Calculated properties

We ran r2SCAN+rVV10 on the band of the antisymmetric C-H stretch of CH2 bonded to C and N (the lower in wavenumber of 2 such; one mode per cell) at the reacting site after the step Hf(NEtMe)4 → Hf(NEtMe)3* + NEtMe* on bare buckled-dimer Si(100)-p(2×2) surface (A_cell = 1.2 nm²) (remark: the product may have lower forms) and found that its mean length of the stretching bonds is 1.105 Å and its Cartesian force constant between the bond's two atoms (along the bond) is 26.8 eV/Å².
When a slip of u = 0.5b, with b = 1/3[1-100], on the (0001) plane of titanium (P6_3/mmc, #194) (in a short simulation cell) is calculated with r²SCAN (remark: rough), the expansion normal to the fault is 0.08 Å.
We ran ωB97M-V//r2SCAN+rVV10 on the reaction MoOF4 → MoOF3* + F* (opening one of the surface's Si-O bonds) on SiOCH model surface of methylated a-SiO2 (2.8 Si-CH3/nm², 1.4 OH/nm²) (slab cell with a surface area of 1.45 nm²) (remark: not checked against measurements; one patch of a glass that a learned potential made; the slab may have a lower form) and found that its reaction energy (from the separated reactants to the adsorbed products) is -0.10 eV.
We ran harmonic transition-state theory on optB88-vdW//rev-vdW-DF2 on CH3NC(CH3)N_ad → CH3CNCH3_ad + N_ad on the (010) facet of ScSi terminated by both Sc and Si (axis lengths c < a < b) (remark: the same calculation in rev-vdW-DF2 missed its lab check on barriers; the program warned about an electronic state) and found that its log10 of the forward rate constant in s⁻¹ (200 °C) is 1.5, its log10 of the forward rate constant in s⁻¹ (300 °C) is 3.3, its log10 of the forward rate constant in s⁻¹ (400 °C) is 4.6 and its log10 of the backward rate constant in s⁻¹ (300 °C, per site at unit coverages) is 8.1.
When gaseous MoO(NMe2)2 (name: bis(dimethylamido)oxomolybdenum) is calculated with PBE0-D3(BJ)//ωB97X-D3(BJ) (remark: not checked against measurements), the vertical ionization energy is 6.08 eV, the adiabatic ionization energy is 6.06 eV, the adiabatic electron affinity is 0.69 eV and the anion vertical detachment energy is 0.79 eV.
When the reaction RuO3(OH)* + H2 → RuHO2(OH)2* on amorphous HfO2 with 6.7 OH per nm², carrying the product of O-H* + RuO4 → O-RuO3(OH)* (slab cell with a surface area of 1.19 nm²) is calculated with r2SCAN+rVV10 (remark: one patch of a glass that a learned potential made; other bonds change too), the length of the new H-O bond in the product is 0.97 Å and the length of the new Ru-H bond in the product is 1.59 Å.
When TaBr4* → TaBr3* + Br* on the N-terminated ε-TaN(10-11) surface is calculated with r2SCAN+rVV10//rev-vdW-DF2 (remark: this method puts whole depositions too far uphill), the reaction energy (each species adsorbed separately) is -0.80 eV.
When a vacuum-separated ZrO2 (100) slab containing 6 cation planes and constructed from the non-centrosymmetric orthorhombic structure (space group Pca2_1) (polar axis: c, supercell: 1x2, adsorbates: none) is calculated with r2SCAN on r2SCAN+rVV10 geometries (remark: not checked against measurements), the surface energy (mean of both faces) is 1.50 J/m2, the energy relative to the bulk monoclinic (P21/c) phase is 452.8 meV per cation, the energy of the crystal that it was cut from relative to the bulk monoclinic (P21/c) phase is 50.0 meV per cation and the magnitude of the difference between its faces' vacuum levels is 0.00 eV.
We ran r2SCAN+rVV10 on single Y atom on freestanding 1H-WS2 monolayer with one S vacancy in the top S layer (at the first-order saddle point of the penetration path) and found that its deformation energy of the sheet is 8.43 eV.
When a C atom (bonded to 3 H and C; one of 3 alike) of gaseous triethylborane (BEt3) (isolated gas-phase molecule) is calculated with r2SCAN ΔSCF on r2SCAN+rVV10 geometries, the core-level C 1s binding energy (from the vacuum level, calibrated to one measured line) is 290.32 eV, the core-level C 1s binding-energy shift (relative to C bonded to 4 H in gaseous CH4) is -0.52 eV, the initial-state part of the C 1s shift (relative to C bonded to 4 H in gaseous CH4) is 0.12 eV and the final-state (screening) part of the C 1s shift (relative to C bonded to 4 H in gaseous CH4) is -0.64 eV.
When the gas-phase oxidative addition Ru(PhEt) + HI → RuH(PhEt)I (PhEt: ethylbenzene) is calculated with PW6B95-D3(BJ)//ωB97X-D3(BJ) (ωB97X-V for some structures) (remark: the same calculation in ωB97M-V missed its lab check on activation energies), the activation enthalpy at 298 K (from separated reactants, triplet path) is -64.4 kJ/mol.
We ran LDA on polar o-phase ZrO2 with Ge on 6.25% of cation sites, the dopants occupying neighbouring cation planes one after another, perpendicular to the Pca2_1 c axis (no applied stress or strain, modeled with a Zr30Ge2O64 cell) and found that its mean static permittivity (at fixed strain) is 26.3, its static permittivity along the long axis a (at fixed strain) is 21.4, its static permittivity along b (at fixed strain) is 28.0 and its static permittivity along the polar axis c (at fixed strain) is 29.5.
When gaseous MoOCl(NEtMe)⁻ (doublet, anion of: chloro(ethylmethylamido)oxomolybdenum) is calculated with ωB97X-D3(BJ), the Hirshfeld charge on the Mo atom is 0.26 e, the Hirshfeld charge on the O atom is -0.46 e, the Hirshfeld charge on the Cl atom is -0.42 e, the Hirshfeld charge on the ethylmethylamido ligand is -0.38 e, the Hirshfeld spin population on the Mo atom is 0.89 and the Hirshfeld spin population on the O atom is -0.01.
When the gas-phase dissociative electron attachment e⁻ + BO → B⁻ + O is calculated with r2SCAN-D4//ωB97X-D3(BJ) (remark: not checked against measurements), the thermochemical threshold energy at 0 K is 8.00 eV.
We ran r2SCAN+rVV10 on the reaction N-Hf(NH2)2(NEtMe)* + NH3 → N-Hf(NH2)3* + HNEtMe (co-reactant's ligand exchange; following N-H* + Hf(NEtMe)4 → N-Hf(NEtMe)3* + HNEtMe and then N-Hf(NEtMe)3* + NH3 → N-Hf(NH2)(NEtMe)2* + HNEtMe and then N-Hf(NH2)(NEtMe)2* + NH3 → N-Hf(NH2)2(NEtMe)* + HNEtMe; the grafted Hf is bonded to one NH and one NH2 of the surface) on β-Si3N4(0001) with 6.0 NH2 and 6.0 NH per nm² (1.50 nm² cell) and found that its Bader charge of the reacting Hf atom at the transition state is 2.54 e and its Bader charge of the reacting H atom at the transition state is 0.49 e.
When an In atom (bonded to 6 O at 2.09 to 2.31 Å) in a-InGaZnO4 cooled at a rate of 3 × 10¹² K/s (non-defective cell, melt-quench realization 4) is calculated with HSE06 on r2SCAN geometries (remark: such values missed their lab check, which had only other elements; a learned potential made the glass), the quadrupole coupling C_Q of ¹¹⁵In is 132 MHz.